First-principles data

Mn6Ge2P (P-62m); r2SCAN; formation energy -0.33 eV per atom
Cl6PuSb (R-3, rhombohedral); r²SCAN+rVV10; nearest neighbours (Sb–Cl) 2.66 Å; nearest neighbours (Pu–Cl) 2.73 Å
B2CaO6Zn2 (P-3, trigonal); r²SCAN+rVV10; hole mass (in the ab plane) 2.5 m_e; hole mass (along c) 46 m_e
In6Ni4Sr (I-42m, tetragonal); r2SCAN; volume 19.7 Å³ per atom
HfLi4O6Ru (C2, monoclinic); r²SCAN shifted to the HSE06 gap; refractive index at long wavelengths 2.10; electronic permittivity 4.41; refractive index at 589 nm 2.29; birefringence at long wavelengths 0.171; birefringence at 589 nm 0.497; onset of direct absorption at 1 per μm 1.96 eV
Bi2Pd8Se (Immm, orthorhombic); r2SCAN; field gradient Vzz (Bi) -20.4 ×10²¹ V/m²; field gradient's asymmetry (Bi) 0.48; quadrupole coupling size (Bi) 208 MHz; highest NQR line (Bi) 34.0 MHz; field gradient Vzz (Se) 7.08 ×10²¹ V/m²; field gradient's asymmetry (Se) 0.28
C8H16Cl5NbO2 (P-1, triclinic); r²SCAN+rVV10; nearest neighbours (H–C) 1.08 Å; nearest neighbours (C–O) 1.30 Å; nearest neighbours (C–C) 1.37 Å; nearest neighbours (Nb–O) 1.84 Å; nearest neighbours (Nb–Cl) 2.36 Å
Au2Sn (I4/mmm); r2SCAN; mean Bader basin volume (Au) 21.1 Å³; mean Bader basin volume (Sn) 18.1 Å³